Calculated properties

Formula & Symmetry & Method & Result \\
\hline
LaCeSe$_{2}$S & Cmcm & r2SCAN+rVV10 & formation energy from the elements -2.3 eV/atom \\
rhombohedral Po & - & r2SCAN+rVV10 & imaginary part of the interband dielectric function at 0.5 eV 11; imaginary part of the interband dielectric function at 0.75 eV 2.8; imaginary part of the interband dielectric function at 1 eV 1.2; imaginary part of the interband dielectric function at 1.25 eV 0.59; imaginary part of the interband dielectric function at 1.5 eV 0.35; imaginary part of the interband dielectric function at 2 eV 0.15 \\
ScHfNi & Pnma & r2SCAN meta-GGA & imaginary part of the interband dielectric function at 0.5 eV 49; imaginary part of the interband dielectric function at 0.75 eV 28; imaginary part of the interband dielectric function at 1 eV 25; imaginary part of the interband dielectric function at 1.25 eV 26; imaginary part of the interband dielectric function at 1.5 eV 24; imaginary part of the interband dielectric function at 2 eV 17 \\
Zr(HPO$_{3}$)$_{2}$ & P$\bar{3}$ & r2SCAN+rVV10 & m$_{e}$* 1.30 m₀ \\
NH4ScAs2O7 & P21/c & r2SCAN meta-GGA & r²SCAN bandgap excluding SOC 4.66 eV \\
Ni$_{4}$RhPt & P4/mmm & r2SCAN meta-GGA & logarithmic volume derivative of the magnetic moment 0.89; bulk modulus (K) 224 GPa \\
Cs2Ge2S5 & C2/c & r2SCAN+rVV10 & elastic constant C$_{11}$ 26.1 GPa; elastic constant C$_{12}$ 11.7 GPa; elastic constant C$_{13}$ 11.4 GPa; elastic constant C$_{22}$ 25.5 GPa; elastic constant C$_{23}$ 11.9 GPa; elastic constant C$_{33}$ 25.5 GPa \\
AgTeS & P1 & r2SCAN+rVV10 & elastic constant C$_{24}$ -5.9 GPa; elastic constant C$_{25}$ 5.6 GPa; elastic constant C$_{26}$ 11.9 GPa; elastic constant C$_{34}$ -5.7 GPa; elastic constant C$_{35}$ 4.8 GPa; elastic constant C$_{36}$ 6.3 GPa \\
Ra2MgMoO6 & Fm-3m & r2SCAN meta-GGA & average Bader volume of Ra 23.5 Å³; average Bader volume of Mg 5.0 Å³; average Bader volume of Mo 8.4 Å³; average Bader volume of O 13.1 Å³ \\
La$_{4}$IrPt & C2/m & r2SCAN meta-GGA & G-modulus 12.0 GPa; E 32.7 GPa; Poisson's coefficient ν 0.36; density 8.16 g/cm3; bulk modulus (K) 36.1 GPa; elastic anisotropy index Aᵁ 3.2 \\
Ta$_{3}$WMn$_{2}$ & P4/mmm & r2SCAN meta-GGA & average net Bader charge per Ta atom 0.73 e; average net Bader charge per W atom -0.78 e; average net Bader charge per Mn atom -0.70 e \\
Ca$_{4}$In$_{2}$Ga & R$\bar{3}$m & r2SCAN meta-GGA & average net Bader charge per Ca atom 1.29 e; average net Bader charge per In atom -2.04 e; average net Bader charge per Ga atom -1.10 e \\
BiAlOsO$_{6}$ & P312 & r2SCAN meta-GGA & formation energy from the elements -1.8 eV/atom \\
K$_{4}$Mo$_{2}$O$_{6}$S$_{2}$·3H$_{2}$O & C2/c & r2SCAN shifted to the HSE06 gap & static refractive index n(0) 1.78; electronic dielectric constant 3.19; refractive index at a wavelength of 589 nm 1.84; optical anisotropy Δn in the long-wavelength limit 0.098; birefringence value (Δn) at λ = 589 nm 0.126; ν$_{d}$ 20 \\
Ag$_{2}$PdAuCl$_{6}$ & P1 & r2SCAN+rVV10 shifted to the HSE06 gap & calculated onset energy in excess of the band gap E$_{g}$ 0.04 eV; direct-transition absorption onset at α = 10 × 10⁴ cm⁻¹ 2.04 eV; limiting efficiency of a 0.5-micrometre-thick solar cell based on the direct absorption spectrum 27.1 % \\
Zr$_{10}$Sn$_{3}$Bi$_{3}$ & P$\bar{6}$2m & r2SCAN meta-GGA & reflectance at 450 nm 44 %; reflectance at 550 nm 50 %; reflectance at 633 nm 50 %; reflectance at 650 nm 51 % \\